Simulation summary

crystal  symmetry  case  functional  remark  effective activation energy of Re vacancy diffusion along the c axis at 300 °C (formation + migration) [eV]
AlRe₂  I4/mmm  0.2 at.% excess Al  PBEsol + dilute-defect thermodynamics  the same calculation in r2SCAN missed its lab check on diffusion in compounds; the path's top is no true saddle, so the barrier is a little low  5.98